- 15R-SZn (space group R3m, no. 160), initial structure: R3m, variant 2: PET-OMat-S (machine-learned potential) relative energy E_rel vs. the R3m (form 1) polymorph 0.050 meV/atom